First-principles data

crystal & system & method & remark & intrinsic E_c from the steepest slope of the path (forward) [MV/cm] & E_c,int from the path's maximum slope, backward direction [MV/cm] \\
\hline
wurtzite AlN co-doped with Ca (8.33% of cation sites) and Ti (8.33% of cation sites) & uniform switching path through layered-hexagonal, (0001) film, ε_biax = -1%, one quasirandom Al40Ca4Ti4N48 cell & LDA & the same calculation in r2SCAN+rVV10 missed its lab check; real films switch at far lower fields & 35.0 & 33.9 \\
polar o-Hf0.5Zr0.5O2 co-doped on the cation sublattice with Ba (6.25%) and Nb (12.5%) & stress-free, single Hf13Zr13Nb4Ba2O64 special quasirandom structure, collective polarization reversal through the Pbcm intermediate with oxygen crossing the cation planes & r2SCAN & the same calculation in r2SCAN+rVV10 missed its lab check; real films switch at far lower fields & 12.6 & 15.1 \\
ZrO2:La (Pca2₁, 6.25% cation-site substitution, 1.56% of O sites vacant for charge balance) & (111) film, -2% biaxial strain, Zr30La2O63 SQS cell, homogeneous polarization switching with polar and spacer layers interchanged & PBEsol & the same calculation in r2SCAN+rVV10 missed its lab check; real films switch at far lower fields & 4.3 & 1.6 \\
Hf0.5Zr0.5O2:Sc (Pca2₁, 12.5% cation-site substitution, 3.12% of O sites vacant for charge balance) & (111) film, 0% biaxial strain, Hf14Zr14Sc4O62 SQS cell, homogeneous polarization switching via Pbcm with O crossing the cation planes & LDA & the same calculation in r2SCAN+rVV10 missed its lab check; real films switch at far lower fields & 20.1 & 18.1 \\
Hf0.5Zr0.5O2:Sr (Pca2₁, 3.12% cation-site substitution, 1.56% of O sites vacant for charge balance) & (001)-oriented film at +2% epitaxial strain, biaxial, one Zr16Hf15SrO63 special quasirandom structure, uniform switching through the t-phase & r2SCAN+rVV10 & this method missed its lab check; the tetragonal structure is no minimum here, so the path may pass by others; real films switch at far lower fields & 10.3 & 7.1 \\
polar o-HfO2 co-doped on the cation sublattice with Sr (6.25%) and Ta (12.5%) & mechanically free, single SQS configuration Hf26Ta4Sr2O64, uniform polarization flip, spacer layers turn polar and polar layers turn into spacers & PBEsol & the same calculation in r2SCAN+rVV10 missed its lab check; real films switch at far lower fields & 9.4 & 9.5 \\
wurtzite AlN co-doped with Mg (8.33% of cation sites) and Hf (8.33% of cation sites) & uniform switching path through layered-hexagonal, (0001) film, ε_biax = 0%, one quasirandom Al40Mg4Hf4N48 cell & PBEsol & the same calculation in r2SCAN+rVV10 missed its lab check; real films switch at far lower fields & 26.8 & 26.1 \\
polar orthorhombic (Pca21) Hf0.25Zr0.75O2 with Y on 12.5% of the cation sites and compensating vacancies on 3.12% of the O sites & stress-free, one quasi-random Zr21Hf7Y4O62 cell, uniform polarization reversal through the tetragonal structure & r2SCAN & the same calculation in r2SCAN+rVV10 missed its lab check; a more distorted form of the stress-free polar phase is lower; real films switch at far lower fields & 7.9 & 7.8 \\